WVC2 in P31m
functional: rev-vdW-DF2
heat of formation: 0.03 eV/atom